Crystal; Symmetry; Functional; Result
Ca3Pd7As4; C2/m; r²SCAN; "distance between the nearest palladium and arsenic atoms 2.50 Å; distance between the nearest calcium and arsenic atoms 3.01 Å; distance between the nearest calcium and palladium atoms 3.02 Å"
Zr3VPt12; #123; r²SCAN; "nearest-neighbour spacing d(Pt–Pt) 2.78 Å; distance between the nearest vanadium and platinum atoms 2.78 Å; distance between the nearest zirconium and platinum atoms 2.82 Å"
NaCoZrSe3; #11; r²SCAN; "distance between the nearest cobalt and selenium atoms 2.40 Å; distance between the nearest zirconium and selenium atoms 2.64 Å; distance between the nearest sodium and selenium atoms 2.96 Å"
Ca2Mg3Ga; #8; r²SCAN; "distance between the nearest magnesium and gallium atoms 2.72 Å; distance between the nearest calcium and gallium atoms 3.20 Å; distance between the nearest calcium and magnesium atoms 3.31 Å"
TlAgFe2Cl8; #148; r2SCAN+U+rVV10; "distance between the nearest iron and chlorine atoms 2.20 Å; distance between the nearest silver and chlorine atoms 2.70 Å; distance between the nearest thallium and chlorine atoms 3.49 Å"
Cs2KZrCl6; Fm-3m; r2SCAN+rVV10; "distance between the nearest zirconium and chlorine atoms 2.54 Å; distance between the nearest potassium and chlorine atoms 2.92 Å; distance between the nearest cesium and chlorine atoms 3.86 Å"
ordered Zr0.75Ti0.25Bi; #59; r2SCAN+rVV10; "distance between the nearest titanium and bismuth atoms 2.93 Å; distance between the nearest zirconium and bismuth atoms 2.98 Å"
nickel cobalt pyrophosphate; #5; r2SCAN+U; "distance between the nearest phosphorus and oxygen atoms 1.52 Å; distance between the nearest nickel and oxygen atoms 2.05 Å; distance between the nearest cobalt and oxygen atoms 2.06 Å"
Pd3Ag2Au4; C2/m; r²SCAN; "nearest-neighbour spacing d(Pd–Pd) 2.81 Å; nearest-neighbour spacing d(Au–Au) 2.83 Å; distance between the nearest palladium and silver atoms 2.83 Å; distance between the nearest palladium and gold atoms 2.83 Å"
CuNiPuO6; #102; r2SCAN+U; "distance between the nearest copper and oxygen atoms 1.96 Å; distance between the nearest nickel and oxygen atoms 1.98 Å; distance between the nearest plutonium and oxygen atoms 2.00 Å"
Cs2ThPu3O12; #12; r²SCAN; "distance between the nearest plutonium and oxygen atoms 1.84 Å; distance between the nearest thorium and oxygen atoms 2.17 Å; distance between the nearest cesium and oxygen atoms 3.06 Å"
VCoSb; #216; r²SCAN; "distance between the nearest cobalt and antimony atoms 2.52 Å; distance between the nearest vanadium and cobalt atoms 2.52 Å"
Ti2V3Mo4; #164; r²SCAN; "distance between the nearest vanadium and molybdenum atoms 2.52 Å; nearest-neighbour spacing d(Mo–Mo) 2.54 Å; distance between the nearest titanium and molybdenum atoms 2.65 Å"
Li2CaH4; #141; r²SCAN; "distance between the nearest lithium and hydrogen atoms 2.00 Å; distance between the nearest calcium and hydrogen atoms 2.23 Å"
K2PbVCl6; P-1; r2SCAN+U+rVV10; "distance between the nearest vanadium and chlorine atoms 2.49 Å; distance between the nearest lead and chlorine atoms 2.84 Å; distance between the nearest potassium and chlorine atoms 3.09 Å"
CsOsWO6; #74; r²SCAN; "distance between the nearest osmium and oxygen atoms 1.90 Å; distance between the nearest tungsten and oxygen atoms 1.90 Å; distance between the nearest cesium and oxygen atoms 3.21 Å"
ordered LaZn2Ge0.5Si1.5; #115; r²SCAN; "distance between the nearest zinc and silicon atoms 2.41 Å; distance between the nearest zinc and germanium atoms 2.53 Å; distance between the nearest lanthanum and germanium atoms 3.29 Å"
Nb2IrPd; #123; r²SCAN; "distance between the nearest niobium and iridium atoms 2.78 Å; nearest-neighbour spacing d(Pd–Pd) 2.83 Å"
Y4RuIr3; #123; r²SCAN; "distance between the nearest yttrium and ruthenium atoms 2.94 Å; distance between the nearest yttrium and iridium atoms 2.95 Å"
Pt5GaSn; P4/mmm; r²SCAN; "distance between the nearest platinum and tin atoms 2.72 Å; distance between the nearest platinum and gallium atoms 2.75 Å; nearest-neighbour spacing d(Pt–Pt) 2.75 Å"
Na2Ca3NpO6; #12; r²SCAN; "distance between the nearest neptunium and oxygen atoms 2.25 Å; distance between the nearest calcium and oxygen atoms 2.32 Å; distance between the nearest sodium and oxygen atoms 2.46 Å"
NaCuC2; #123; r²SCAN; "nearest-neighbour spacing d(C–C) 1.24 Å; distance between the nearest copper and carbon atoms 1.83 Å; distance between the nearest sodium and carbon atoms 2.71 Å"
ScMgCu2; P4/mmm; r²SCAN; "distance between the nearest scandium and copper atoms 2.75 Å; distance between the nearest magnesium and copper atoms 2.77 Å"
MgPdZn6; #12; r²SCAN; "nearest-neighbour spacing d(Zn–Zn) 2.51 Å; distance between the nearest palladium and zinc atoms 2.65 Å; distance between the nearest magnesium and zinc atoms 2.75 Å"